Q: What does HSE06+SOC give for free holes in LaBi (Fm-3m)?
A: The Seebeck coefficient (1e+18 cm⁻³ doping, 900 K) is -21 μV/K, the Seebeck coefficient (1e+19 cm⁻³ doping, 900 K) is -21 μV/K, the Seebeck coefficient (1e+20 cm⁻³ doping, 900 K) is -17 μV/K and the Seebeck coefficient (1e+21 cm⁻³ doping, 900 K) is 39 μV/K.

Q: What does r²SCAN+rVV10 give for BaLaAgS3 (Pnma) (at 300 K)?
A: The 50% thermal conductivity accumulation frequency is 45 cm-1 and the 90% thermal conductivity accumulation frequency is 114 cm-1.